## NaPb2IrO6 (space group R3)
DFT-r2SCAN results
N(EF): 0.23 per eV per atom

## Mn17Fe12 (space group I-43m)
DFT-r2SCAN results
N(EF): 0.57 per eV per atom

## Ca2Zn3InGa4 (space group P-4m2)
DFT-r2SCAN results
N(EF): 0.28 per eV per atom

## CaYPt2 (space group Pmn21)
DFT-r2SCAN results
N(EF): 0.34 per eV per atom

## MgTiNiIr (space group F-43m)
DFT-r2SCAN results
N(EF): 0.63 per eV per atom

## Yb2Mn12P7 (space group P-6)
DFT-r2SCAN results
N(EF): 0.54 per eV per atom

## BaAuGaGe2 (space group I-4m2)
DFT-r2SCAN results
N(EF): 0.24 per eV per atom

## Ca2CuGeSi2 (space group Fmmm)
DFT-r2SCAN results
N(EF): 0.13 per eV per atom